Compound	Symmetry	System	Method	Remark	Result	lab value
Sr2Ge	Fm-3m	-1.5% uniaxial strain along [111]	r2SCAN meta-GGA	-	ΔE vs. the undeformed cell 1.083 meV atom⁻¹; σ_uniaxial (tensile > 0) -0.586 GPa	-
Ca2LaNi	P4mm	-	vdW-DF-cx	-	electronic DOS in a window of about ±0.2 eV centered on the Fermi energy 0.945 states/eV per atom; Fermi velocity averaged over the Fermi surface 2.458 10⁵ m/s	-
Fe5Si	Cmmm	-	DFT (PBEsol)	doubtful: it relaxed to a cell whose proportions differ from the given one's by over 8%	formation energy from the elements -0.23 eV per atom	-
K2YBiS4	P2/m	-	HISS+SOC	-	Debye temperature ΘD from the average sound velocity 296.8 K	-
RbCdSbBr3Cl3	P1	+1.6% uniaxial deformation along [100], cell otherwise fixed	BLYP	-	calculated electronic band gap 3.03 eV	-
zinc silicon nitride (ZnSiN2)	I-42d	-	rSCAN	-	orientationally averaged effective hole mass (harmonic average) 1.188 m_0	-
MnNi2Zn4	R-3m	-	r2SCAN meta-GGA	-	electronic DOS in a window of about ±0.2 eV centered on the Fermi energy 0.447 states/eV per atom; spin polarisation near the Fermi level -22.29 %; largest local magnetic moment (spin contribution) 3.876 Bohr magnetons	-
Sc4NbV3Si4	I-42m	-	BEEF-vdW	doubtful: the cell isn't fully relaxed	atomic volume 17.1 Å3/atom	-
SrLaSi2	Cmcm	-	DFT (PBEsol)	-	Debye temperature ΘD from the average sound velocity 327.0 K	-
HgZnSeS	Cc	+1.2% uniaxial strain along [010]	MACE-MPA-0 (machine-learned potential)	-	lowest zone-center optical phonon frequency (negative if imaginary) 34.58 cm-1	-
SnGe2Si2	R3m	-	DFT (PBEsol)	-	formation energy from the elements 0.09 eV per atom	-
Ag2CaSnCl6	R3	lattice parameters set to Ag2PbSnCl6 values	r2SCAN+SOC	-	calculated Eg (direct) 3.565 eV	-
Rb2MoCl4Br2	I4/mmm	-	HSE06 hybrid DFT	-	net magnetization 0.22 μ_B/atom	-
V2GaC MAX phase	-	[11-20] axis strained uniaxially by +1.2%	DFT-LDA	-	electronic DOS in a window of about ±0.2 eV centered on the Fermi energy 0.549 states/eV per atom; ΔE vs. the undeformed cell 1.549 meV atom⁻¹; σ_uniaxial (tensile > 0) 3.691 GPa	-
Hf4AgCu	P4/mmm	-	DFT (PBEsol)	-	bulk modulus B 128 GPa	-
V6AlGe	Pm-3	-	r2SCAN meta-GGA	-	lowest zone-center optical phonon frequency (negative if imaginary) 139.0 cm-1	-
Rb2ZrClI3Br2	Cm	-	optB86b-vdW	-	atomic volume 36.8 Å3/atom	-
Ga4NP2Sb	P3m1	[1-100] axis strained uniaxially by +1%	HSE06 hybrid DFT	-	atomic volume 20.0 Å3/atom	-
zinc telluride (ZnTe)	P3m1	-	r2SCAN meta-GGA	-	calculated electronic band gap 1.79 eV	ZnTe (F-43m): band gap = 2.3 eV (bulk)
BaZnOPo	P63mc	-	r2SCAN+rVV10	-	conduction-band effective mass 0.13 m_0	-
ZrSi2O6	P-31m	-	DFT (PBEsol)	-	formation energy from the elements -3.06 eV per atom	-
HfTa2Mo	P4/mmm	lattice parameters set to TiTa2Mo values	DFT (PBEsol)	-	electrical resistivity at 300 K 18.6 μΩ cm	-
CsRhS2	R-3m	-	PET-MAD-S 1.6 (machine-learned potential)	-	c44 33.13 GPa; Voigt-Reuss-Hill Poisson ratio ν_VRH 0.273; longitudinal wave speed cL in a polycrystal 4.644 km s⁻¹; polycrystalline transverse sound velocity 2.595 km s⁻¹; Debye temperature ΘD from the average sound velocity 304.9 K	-
10H-ZnS	P63mc	-1.6% biaxial strain in the (0001) plane	r2SCAN meta-GGA	-	cell parameter a 3.749 Å; length of lattice vector c 31.45 Å; crystallographic density Dx 4.227 g/cc; mean distance to the closest neighbouring atom 2.314 Å; distance from sulfur to the closest atom in its first coordination shell 2.313 Å; longest center-to-vertex distance in the S coordination polyhedron 2.330 Å	unstrained ZnS (wurtzite 10H, P63mc): a = 3.824, c = 31.2 Å; unstrained ZnS (wurtzite, P63mc): density = 4088 kg/m³ (298 K)